Simulation summary

With r²SCAN+rVV10, we obtain for a NaCl-type ThSe (100)/wurtzite-derived Mg2PN3 (100) stack a shortest distance across of 2.44 Å and an interface dipole of 1.12 eV.

Calculations on tetragonal SrO2 (001) grown on tetragonal Zr3GeO8 (001) with r²SCAN+rVV10 with HSE06 band edges yield a valence offset (film less substrate) of 1.72 eV and a conduction offset (film less substrate) of 0.70 eV.

Calculations on crystalline MgTa on amorphous Al2O3 with r2SCAN (remark: a learned potential made the glass) yield a work function of the parted electrode of 3.597 eV and a unrelaxed work of separation of 2.534 J/m².

With r²SCAN+rVV10, we obtain for Ca (111) on top of tetragonal zirconia-type HfO2 (101) a spacing of 2.05 Å.

Calculations on Fd-3m Si(110) on I-42d CuGaSe2(110) with HSE06 (remark: this method missed its lab check) yield a conduction offset (film less substrate) of -0.01 eV.

Calculations on Os(0001) on BaO-ended BaSnO3(001) (cubic perovskite structure) with r²SCAN+rVV10 (remark: the interface didn't stay intact; this method failed a lab check: a work of adhesion's change between two substrates) yield a work of separation of 0.78 J/m², a work of adhesion (at most twice the metal's surface energy) of 0.78 J/m² and a contact angle of 142 degrees.

With r²SCAN+rVV10 with HSE06 band edges, we obtain for D03 Fe3Al (110) deposited on tetragonal Si3Ge (112) [diamond structure (110)] (remark: this method failed a lab check: a barrier's change between two metals on one substrate) an electron barrier of 0.30 eV and a hole barrier of 0.52 eV.

With dielectric-dependent PBE0, we obtain for the ML WSe2/Al0.7Ti0.3O1.65 interface (remark: a learned potential made the glass; this method failed its lab check) a calculated insulator gap of 6.059 eV.